Computed values

NbTaGe (No. 62), Si replacing Ge (SiGe), 1 in 8 by HSE06 hybrid DFT (remark: doubtful: it includes the strain energy of another functional's geometry) => substitution energy -0.50 eV
chalcopyrite-type CuPN2, In replacing Cu (InCu), 12.5% In by DFT (PBEsol) => calculated widest gap near the Fermi level 0.920 eV, calculated gap between filled and empty levels 0.000 eV
(001)-oriented TcRb2Br2I4 surface (No. 12), 12.6 Å film by MS-B86bl (remark: doubtful: it includes the strain energy of another functional's geometry) => surface energy 0.01 J/m²
Zn7S6Te (No. 160), neutral S vacancy defect (VS) (site 4 of 6), 42-atom cell, from the pure elements by r2SCAN meta-GGA => defect formation energy 4.19 eV
MgCd3S4 (P-43m) by PET-OMat-S (machine-learned potential) => elastic Debye temperature 243.8 K
CuBSe2 (No. 12), P replacing Se (PSe) (3-fold site), 1 in 16 by r2SCAN meta-GGA => density of states within about 0.4 eV of the Fermi level 0.245 states/eV per atom
(10-10)-oriented Ga2ZnAg4Ca surface (No. 166), 6.4 Å film by DFT (PBEsol) => work function 3.73 eV
Zn2SiO4-V (Imma), As substituting for Si, 1 in 4 by MS-B86bl => net spin moment of the cell 0.969 μB, largest spin moment on one atom 0.197 μB
D03 Fe3Ga (Fm-3m), Cu substituting for Fe (next to 8 Fe), 1 in 24 by r2SCAN meta-GGA => lattice constant a 5.796 Å, mean distance from the doped site to its 8 nearest neighbours 2.489 Å, change in volume per atom 0.078 %
W2InScO8 (No. 164), neutral W vacancy defect (VW), 36-atom cell by HSE06 hybrid DFT => mean outward shift of the defect site's first shell of neighbours 0.083 Å, largest shift of a host atom 2.906 Å
Ag4LaCa2Ba (No. 166), Sr replacing Ba (SrBa), 1 in 4 by DFT (PBEsol) => density of states within about 0.4 eV of the Fermi level 0.693 states/eV per atom
Mg2BaO3 (No. 71), Br replacing O (BrO) (6-fold site), 6.67% Br by DFT-LDA => calculated widest gap near the Fermi level 3.050 eV, calculated gap between filled and empty levels 0.000 eV
ZrIn3 (I4/mmm) by MS-B86bl => density of states within about 0.2 eV of the Fermi level 0.344 states/eV per atom, mean Fermi velocity 6.614 10⁵ m/s
(110)-oriented FeCo surface (No. 221), 7.9 Å film by HSE06 hybrid DFT => net moment 2.48 μB per atom
Os6Ti2TaMg3 (No. 65) by PET-MAD-S 1.6 (machine-learned potential) => transverse speed of sound in a polycrystal 2.430 km/s, elastic Debye temperature 326.4 K
(001)-oriented perovskite sodium iron trifluoride surface, 8.1 Å film by HSE06 hybrid DFT => calculated band gap 3.18 eV
(110)-oriented Bi2MgSr2 surface (No. 36), 4.7 Å film by r²SCAN+D3(BJ)-ATM => electron affinity 2.55 eV
Zn2Pd4PtRuSc8 (No. 12) by r2SCAN meta-GGA => density 7.074 g/cm³, mean distance to the nearest neighbour 2.803 Å, lattice constant a 15.48 Å, lattice constant b 4.643 Å, lattice constant c 8.037 Å, β of the conventional cell 99.92 °
rhombohedral dibismuth triselenide (No. 166), Pt replacing Bi (PtBi), 1 in 14 by r²SCAN+rVV10 => calculated widest gap near the Fermi level 0.587 eV, calculated gap between filled and empty levels 0.000 eV [lab value: undoped Bi2Se3 (tetradymite, R-3m): band gap 0.27 eV (298 K)]
Y3LaO6 (No. 146), Sr replacing La (SrLa), 1 in 4 by DFT (PBEsol) => net spin moment of the cell 0.986 μB, largest spin moment on one atom 0.069 μB
calciotantite (Ta4CaO11), Hf replacing Ta (HfTa) (site 2 of 2), 1 in 8 by DFT (PBEsol) => substitution energy 1.09 eV
CoRu2Cr (No. 123) by MVS (remark: doubtful) => density of states within about 0.4 eV of the Fermi level 1.045 states/eV per atom, spin polarisation near the Fermi level -18.06 %, largest spin moment on one atom 2.984 μB
(100)-oriented Hf8C2N3 surface (No. 12), 10.5 Å film by r2SCAN meta-GGA => density of states within about 0.2 eV of the Fermi level 0.538 states/eV per atom
(100)-oriented Al5Ni2Ta surface (No. 139), 3.9 Å film by r2SCAN meta-GGA => surface energy 1.96 J/m²